{"compound": "La2Pt3Ag3", "space_group": "No. 38", "system": "+2.4% equibiaxial strain in (001)", "method": "PBEsol", "cell volume per atom [A^3/atom]": 20.6}
{"compound": "BaSrAgBi", "space_group": "No. 216", "method": "PET-OMAD-S (machine-learned potential)", "lowest zone-center optical phonon frequency (negative if imaginary) [cm-1]": 50.22}
{"compound": "NaSmSe2", "space_group": "No. 166", "method": "r2SCAN", "magnetic moment [μB/atom]": 1.25}
{"compound": "β-cristobalite SiO2", "space_group": "No. 122", "experiment": "SiO2 (amorphous): electron mass 0.5 m_e (film, tunnelling effective mass, thermally grown thin oxide, Fowler-Nordheim tunnelling)", "method": "PBEsol", "electron effective mass m* [m₀]": 0.55}
{"compound": "PdNi12Ag3", "space_group": "No. 123", "method": "HSE06", "calculated electronic band gap [eV]": 0.00}
{"compound": "Hf5TaVC3", "space_group": "No. 156", "system": "at p = 4.5 GPa", "method": "PET-OMat-S (machine-learned potential)", "cell volume per atom [A^3/atom]": 15.7}
{"compound": "Cd3MnS2Se2", "space_group": "No. 166", "method": "r2SCAN", "remark": "doubtful: it includes the strain energy of another functional's geometry", "formation enthalpy [eV per atom]": -0.73}
{"compound": "C6H11NO2", "space_group": "No. 33", "system": "at p = 6 GPa", "method": "r2SCAN+D3(BJ)", "distance from O to its farthest first-shell neighbor [Å]": 1.259, "volumetric change [%]": -14.97}
{"compound": "Ta5WCo6", "space_group": "Immm", "method": "HSE06", "calculated electronic band gap [eV]": 0.00}
{"compound": "ScIn2BN4", "space_group": "No. 160", "method": "mTASK", "directional harmonic mean hole mass ⟨1/mh*⟩⁻¹ [m₀]": 0.500}
{"compound": "CuInSbO4", "space_group": "No. 74", "method": "PBEsol", "lowest zone-center optical phonon frequency (negative if imaginary) [cm-1]": -428.1}
{"compound": "BiS2", "space_group": "C2/m", "system": "+0.8% uniaxial strain along [001]", "method": "r2SCAN+D3(BJ)", "distance from Bi to its farthest first-shell neighbor [Å]": 3.422, "average transverse strain [%]": -0.110}
{"compound": "h-BN", "experiment": "band gap 6.4 eV (hexagonal, approximate)", "method": "HSE06@PBE", "calculated electronic band gap [eV]": 4.82}
{"compound": "BaSrTl2I6", "space_group": "R3", "method": "mBEEF", "formation enthalpy [eV per atom]": -1.58}
{"compound": "Au3VSSe3", "space_group": "No. 160", "method": "r2SCAN", "elastic stiffness coefficient c13 [GPa]": 26.96, "elastic stiffness coefficient c33 [GPa]": 54.52, "elastic stiffness coefficient c44 [GPa]": 17.55, "Poisson's ratio (Hill)": 0.311, "longitudinal wave velocity of the polycrystalline aggregate [km/s]": 2.790, "isotropic aggregate VS [km/s]": 1.462}
{"compound": "B1 NpSb", "method": "optB88-vdW", "formation enthalpy [eV per atom]": -0.21}